Computed values

According to r2SCAN+rVV10, Tl2ThSnTe4 (space group P2/m, #10) has a distance to the next valence band of 0.91 eV.
At the DFT (r2SCAN) level, ScHfRu2 (space group P4/mmm, #123) shows a nearest neighbours (Hf–Ru) of 2.76 Å and a nearest neighbours (Sc–Ru) of 2.80 Å.
According to DFT (r2SCAN), Y2IrGa8 (space group P4/mmm, #123) has a formation energy of -0.58 eV/atom.
According to DFT (r2SCAN), TaRhAuZn (space group P4mm, #99) has an interband ε2 (3 eV) of 11 and an interband ε2 (5 eV) of 9.8.
According to r2SCAN+U, CuNi2IrO6 (space group R3, #146) has a spin polarisation at Fermi level of -98 %.
At the DFT (r2SCAN) level, NdOs2 (space group P63/mmc, #194) shows an interband ε2 (3 eV) of 21 and an interband ε2 (5 eV) of 9.8.
At the DFT (r2SCAN) level, HfRuIr6 (space group P4/mmm, #123) shows a states at Fermi level with spin-orbit coupling of 0.75 per eV per atom and a cohesive energy with spin-orbit coupling of 6.70 eV/atom.
At the DFT (r2SCAN) level, Sr8PtAgAu2 (space group P2/m) shows an electrons per atom (filled shells, Pt 5d) of 9.6, a band centre from the Fermi level (filled shells, Pt 5d) of -2.97 eV, an electrons per atom (filled shells, Ag 4d) of 9.9, a band centre from the Fermi level (filled shells, Ag 4d) of -5.23 eV, an electrons per atom (filled shells, Au 5d) of 9.9 and a band centre from the Fermi level (filled shells, Au 5d) of -4.87 eV.